Calculated properties

Task: estimate the PBEsol result for substitutional Y on the Ca site (Y_Ca) in CaO2 (space group C2/c, #15) (12.5% Y doping).
Answer: net spin magnetic moment per cell 1 μ_B and maximum site-projected spin moment 0.209 μ_B

Task: estimate the r²SCAN result for substitutional C on the O site (C_O) (site 3 of 4) in VNbO5 (space group Pnma, #62) (1 in every 20 substituted).
Answer: net spin magnetic moment per cell 2 μ_B and maximum site-projected spin moment 0.898 μ_B

Task: estimate the r²SCAN result for substitutional Zr on the Ca site (Zr_Ca) in CaSr5 (space group Pmmn, #59) (1 in every 4 substituted) (remark: doubtful: the moment doesn't fit the electron count, so bands are partly filled on this k-mesh).
Answer: net spin magnetic moment per cell 9.501 μ_B and maximum site-projected spin moment 2.568 μ_B

Q: What does r²SCAN give for substitutional F on the O site (F_O) (site 3 of 3) in ScLi3B2O6 (space group P21/c, #14) (1 in every 24 substituted)?
A: The net spin magnetic moment per cell is 1 μ_B and the maximum site-projected spin moment is 0.354 μ_B.

Q: What does N12 give for substitutional Zn on the Sn site (Zn_Sn) in cubic SnO2 (space group Pa-3, #205) (1 in every 16 substituted)?
A: The net spin magnetic moment per cell is 2 μ_B and the maximum site-projected spin moment is 0.171 μ_B.

Q: What does WC give for a neutral Lu monovacancy (V_Lu) in double perovskite NbLuSr2O6 (cell size N_atoms = 40)?
A: The net spin magnetic moment per cell is 3 μ_B and the maximum site-projected spin moment is 0.465 μ_B.

Task: estimate the HSE06 result for substitutional Ga on the Sn site (Ga_Sn) in SnCs2Cl3Br (space group I4mm, #107) (1 in every 5 substituted).
Answer: net spin magnetic moment per cell 1 μ_B and maximum site-projected spin moment 0.368 μ_B

Q: What does rev-vdW-DF2 give for Ir substituting for Te in α-TeO2 (space group P41212) (1 in 8)?
A: The net spin magnetic moment per cell is 1 μ_B and the maximum site-projected spin moment is 0.582 μ_B.

Task: estimate the r²SCAN result for a neutral O interstitial in Fr3IrF6 (space group Fm-3m) (30-atom cell).
Answer: net spin magnetic moment per cell 2 μ_B

Q: What does r²SCAN give for substitutional Li on the Zn site (Li_Zn) in Zn3Si3WO12 (space group R3, #146) (1 in every 6 substituted)?
A: The net spin magnetic moment per cell is 1 μ_B and the maximum site-projected spin moment is 0.565 μ_B.

Task: estimate the LDA result for Ir substituting for Rh in YbRh2 (space group Fd-3m) (1 in 16) (remark: doubtful; 4f moments left out).
Answer: net spin magnetic moment per cell 0.002 μ_B

Task: estimate the r²SCAN result for substitutional Mo on the Al site (Mo_Al) (site 1 of 3) in Al4CO4 (space group Cmc21, #36) (1 in every 24 substituted).
Answer: net spin magnetic moment per cell 1 μ_B and maximum site-projected spin moment 0.703 μ_B

Q: What does EV93 give for substitutional P on the Se site (P_Se) (site 2 of 3) in Ba6SSe5 (space group C2/m, #12) (1 in every 15 substituted)?
A: The net spin magnetic moment per cell is 1.004 μ_B and the maximum site-projected spin moment is 0.316 μ_B.

Task: estimate the SCAN+rVV10 result for substitutional Si on the As site (Si_As) (site 3 of 6) in Al5In2As6Sb (space group R3m, #160) (16.7% Si doping) (remark: doubtful).
Answer: net spin magnetic moment per cell 0.168 μ_B and maximum site-projected spin moment 0.036 μ_B

Q: What does rev-vdW-DF2 give for a neutral S vacancy (site 2 of 4) in AgPS4 (space group P-1) (36-atom cell) (remark: doubtful: the moment doesn't fit the electron count, so bands are partly filled on this k-mesh)?
A: The net spin magnetic moment per cell is 0.828 μ_B and the maximum site-projected spin moment is 0.079 μ_B.

Q: What does rVV10 give for a neutral In monovacancy (V_In) (site 2 of 7) in GaIn7Se4S4 (space group P1, #1) (cell size N_atoms = 32) (remark: doubtful)?
A: The net spin magnetic moment per cell is 0.332 μ_B and the maximum site-projected spin moment is 0.079 μ_B.